First-principles data

* LaY4Cu5 [P4/mmm], Lu substituting for Y (site 2 of 2), 1 in 16: GGA-PBEsol ΔE_sub -0.1 eV
* BaAuGe [P-6m2], (11-20) surface, 6.7 Å film: GGA-PBEsol average DOS within approximately ±0.2 eV of the Fermi level 0.808 states/eV per atom
* La₂S₂Po [P-3m1]: revTPSS (remark: doubtful: it includes the strain energy of another functional's geometry) E_form -2.0 eV atom⁻¹
* ZrPtSi [P6₃mc]: PET-MAD-S 1.6 (machine-learned potential) compression modulus 172 GPa
* Ga₇N₂P₂As₃ [P1], S-on-N substitution (S_{N}) (site 2 of 2), 1 in 4: HSE theoretical max. energy gap near E_F 0.963 eV, theoretical HOMO-LUMO energy gap ΔE_HL 0.000 eV
* Cu₃SbS₄ [P-43m], Zn-on-Cu substitution (Zn_{Cu}), 1 in 12: r²SCAN average DOS within approximately ±0.4 eV of the Fermi level 0.270 states/eV per atom
* RuIr₃(0001) surface [P6₃/mmc], 10.9 Å film: r²SCAN average DOS within approximately ±0.2 eV of the Fermi level 1.144 states/eV per atom
* Sc2TaNbGe2 [P-4m2], (001) surface, 14.7 Å film: HSE WF 2.5 eV
* Mg₉InSn₂ [P4/mmm], Zn-on-In substitution (Zn_{In}), 1 in 4: r²SCAN ΔE_sub 0.5 eV
* CaTlSCl [R3m], sheet, 1 layer: rev-vdW-DF2 m_e* 0.98 mₑ
* LaCu₂(110) surface [I4₁/amd], 12.7 Å film: SG4 WF 3.0 eV
* Sr₂PdAl [R3m], neutral Pd-site vacancy (V_{Pd}), 28-atom cell, from the pure elements: GGA-PBEsol formation energy 2.2 eV
* GaAlNSb [Cc], neutral Sb vacancy, 40-atom cell: LDA theoretical HOMO-LUMO energy gap ΔE_HL 0.000 eV
* Rb₂Cd₂OSe₂ [C2/m], P-on-Se substitution (P_{Se}), 1 in 8: GGA-PBEsol (remark: doubtful) net spin magnetic moment per cell 0.333 μ_B, maximum atom-resolved spin moment 0.100 μ_B
* ZrNbRh6 [P63/mmc], neutral Nb vacancy, 48-atom cell: TM average DOS within approximately ±0.4 eV of the Fermi level 0.909 states/eV per atom
* RuZn₄(110) surface [I4/m], 17.7 Å film: r²SCAN mean nearest-neighbour (NN) spacing 2.575 angstrom, film thickness t from the outermost nuclear positions 16.62 angstrom, shortest interatomic distance 2.483 angstrom
* SrHOI [P63mc], (11-20) surface, 4.2 Å film: HSE film thickness t from the outermost nuclear positions 3.036 angstrom, shortest interatomic distance 0.959 angstrom
* CoCuC₈N₁₂ [Cmmm]: PET-OMat-S (machine-learned potential) (remark: not the ground state; doubtful: it includes the strain energy of another functional's geometry) E_form 0.3 eV atom⁻¹
* YSiTe₃ [P-31m], nanosheet, 3 layers: r²SCAN+rVV10 m_e* 0.34 mₑ
* NaFeH3 [P63/mmc]: r²SCAN lattice parameter along the a axis 5.079 angstrom, cell length c 4.542 angstrom
* CaPd₂In₇ [I4/mmm], neutral Ca-on-Pd antisite defect (Ca_{Pd}), 30-atom cell, from the pure elements: GGA-PBEsol formation energy 2.2 eV
* Mn₂PtNi₉ [P-3m1]: GGA-PBEsol aggregate shear-wave velocity V_S 3.097 km/s, θ_D from the mean sound velocity 460.9 K
* MgLaRhSi₂ [I-4m2], Ge-on-Si substitution (Ge_{Si}), 1 in 10: r²SCAN ΔE_sub 0.0 eV
* MnB₄(010) surface [Pnnm], 8.0 Å film: GGA-PBEsol γ_surf 4.2 J/m^2